Computed values

mBEEF predicts that Co2ZrSi2 [I4/mmm] (-3% uniaxial strain along [100], other dimensions held) has a density of states within about 0.2 eV of the Fermi level of 0.378 states/eV per atom, an energy relative to the unstrained cell of 13.96 meV/atom and a uniaxial stress, positive in tension of -11.33 GPa.
optPBE-vdW predicts that Au5In2Sn2 [P-3m1] (at 2 GPa) (remark: doubtful) has a density of states within about 0.2 eV of the Fermi level of 0.352 states/eV per atom.
r²SCAN+rVV10 predicts that SnReS4 [P2/m] has a density of states within about 0.2 eV of the Fermi level of 0.621 states/eV per atom.
r²SCAN+SOC gives AuCu2Li [I-4m2] (constrained to the AuCu2Mg lattice) a density of states within about 0.2 eV of the Fermi level of 0.276 states/eV per atom and a mean Fermi velocity of 9.466 10⁵ m/s.
BEEF-vdW gives Hf3Pb [Cmcm] (constrained to the Hf3Sn lattice) a density of states within about 0.2 eV of the Fermi level of 0.805 states/eV per atom.
WC gives RbBiV2O6 [I-42m] a density of states within about 0.2 eV of the Fermi level of 0.425 states/eV per atom, a spin polarisation near the Fermi level of 5.72 % and a largest spin moment on one atom of 0.287 μB.
DFT (r2SCAN) gives Ti2VSi2 [P4/mbm] (constrained to the Hf2VSi2 lattice) a density of states within about 0.2 eV of the Fermi level of 0.552 states/eV per atom.
AM05 gives Pt3Co2 [Cmmm] a density of states within about 0.2 eV of the Fermi level of 1.004 states/eV per atom, a spin polarisation near the Fermi level of -63.72 % and a largest spin moment on one atom of 1.922 μB.
GAM predicts that WTi2Mo2C5 [R3m] has a density of states within about 0.2 eV of the Fermi level of 0.489 states/eV per atom.
optB86b-vdW predicts that Mg4AgAl3 [P4/mmm] has a density of states within about 0.2 eV of the Fermi level of 0.374 states/eV per atom.
DFT (r2SCAN) predicts that CaMg [Pm-3m] has a density of states within about 0.2 eV of the Fermi level of 0.840 states/eV per atom, a mean Fermi velocity of 6.185 10⁵ m/s, a shear modulus (Hill average) of 15.40 GPa, a Young's modulus (Hill average) of 38.71 GPa, an elastic constant C11 of 34.60 GPa and an elastic constant C12 of 22.46 GPa.
DFT (LDA) gives FeCo4Cu3 [Pmmm] a density of states within about 0.2 eV of the Fermi level of 1.045 states/eV per atom, a spin polarisation near the Fermi level of -63.69 % and a largest spin moment on one atom of 2.490 μB.
WC predicts that Cu2In3Bi [Fmm2] has a density of states within about 0.2 eV of the Fermi level of 0.394 states/eV per atom.
r²SCAN+D3(BJ) predicts that α-MoB2 [P6/mmm] (-1.5% isotropic strain within the (11-20) plane) has a density of states within about 0.2 eV of the Fermi level of 0.453 states/eV per atom, a mean Fermi velocity of 6.973 10⁵ m/s, an energy relative to the unstrained cell of 8.146 meV/atom and a mean in-plane stress, positive in tension of -10.41 GPa.
GAM gives Fe7Ni3 [C2/m] a density of states within about 0.2 eV of the Fermi level of 0.890 states/eV per atom, a spin polarisation near the Fermi level of -71.27 % and a largest spin moment on one atom of 2.740 μB.
hybrid DFT (HSE06) gives Ti3Mo4 [I4/mmm] (-1.6% isotropic strain within the (001) plane) a density of states within about 0.2 eV of the Fermi level of 0.753 states/eV per atom, an energy relative to the unstrained cell of 9.169 meV/atom and a mean in-plane stress, positive in tension of -6.253 GPa.
hybrid DFT (HSE06) predicts that MnRh5Cu2 [I4/mmm] (under biaxial strain of +1.6% in the (100) plane, other dimensions fixed) has a density of states within about 0.2 eV of the Fermi level of 0.630 states/eV per atom, a spin polarisation near the Fermi level of 27.36 %, a largest spin moment on one atom of 4.297 μB, an energy relative to the unstrained cell of 8.487 meV/atom and a mean in-plane stress, positive in tension of 6.100 GPa.
rev-vdW-DF2 gives ZrNbMn4 [F-43m] (uudd state) a density of states within about 0.2 eV of the Fermi level of 1.806 states/eV per atom and a largest spin moment on one atom of 0.000 μB.
rMS-RPBEl predicts that ZrPd2In [Fm-3m] has a density of states within about 0.2 eV of the Fermi level of 0.645 states/eV per atom and a mean Fermi velocity of 4.340 10⁵ m/s.
DFT-PBEsol predicts that NbTaGe [I4/mmm] has a density of states within about 0.2 eV of the Fermi level of 0.555 states/eV per atom, a shear modulus (Hill average) of 45.71 GPa, a Young's modulus (Hill average) of 126.8 GPa, an elastic constant C11 of 211.4 GPa, an elastic constant C12 of 202.0 GPa and an elastic constant C13 of 125.7 GPa.
rVV10 gives V5Se2 [I4/mmm] a density of states within about 0.2 eV of the Fermi level of 0.987 states/eV per atom, a shear modulus (Hill average) of 32.30 GPa, a Young's modulus (Hill average) of 85.50 GPa, an elastic constant C11 of 218.9 GPa, an elastic constant C12 of 88.44 GPa and an elastic constant C13 of 29.98 GPa.
DFT (r2SCAN) gives CsHg [P-1] a density of states within about 0.2 eV of the Fermi level of 0.730 states/eV per atom, a shear modulus (Hill average) of 2.76 GPa, a Young's modulus (Hill average) of 7.36 GPa, a Poisson's ratio (Hill average) of 0.334, a longitudinal speed of sound in a polycrystal of 1.397 km/s and a transverse speed of sound in a polycrystal of 0.697 km/s.
hybrid DFT (HSE06) predicts that Cu7Sn3 [C2/m] has a density of states within about 0.2 eV of the Fermi level of 0.237 states/eV per atom.
LDA (VWN) predicts that ScZrBi [I4/mmm] (-1.5% biaxial strain in the (110) plane) has a density of states within about 0.2 eV of the Fermi level of 1.091 states/eV per atom.
HSEsol gives Zr3CuN [Cmcm] a density of states within about 0.2 eV of the Fermi level of 0.494 states/eV per atom.
TPSS predicts that NiAu [Pm-3m] (on the lattice of PdAu) has a density of states within about 0.2 eV of the Fermi level of 1.369 states/eV per atom, a mean Fermi velocity of 2.324 10⁵ m/s, a spin polarisation near the Fermi level of -69.29 % and a largest spin moment on one atom of 0.395 μB.
AM05 predicts that CaAgAs [P-6m2] has a density of states within about 0.2 eV of the Fermi level of 0.254 states/eV per atom and a mean Fermi velocity of 4.115 10⁵ m/s.
r²SCAN+SOC gives AuNi2InSn4 [P-3m1] a density of states within about 0.2 eV of the Fermi level of 0.400 states/eV per atom.
OFR2 predicts that MgHfNi4 [F-43m] (-3.6% isotropic strain within the (001) plane) has a density of states within about 0.2 eV of the Fermi level of 0.638 states/eV per atom, an energy relative to the unstrained cell of 28.65 meV/atom and a mean in-plane stress, positive in tension of -10.43 GPa.
MGGAC predicts that InTa3Bi5 [P6/mmm] has a density of states within about 0.2 eV of the Fermi level of 0.523 states/eV per atom.
DFT (r2SCAN) gives CoNiB2 [Pmc21] a density of states within about 0.2 eV of the Fermi level of 0.560 states/eV per atom.
DFT-PBEsol gives SrYGa8 [C2/m] a density of states within about 0.2 eV of the Fermi level of 0.331 states/eV per atom.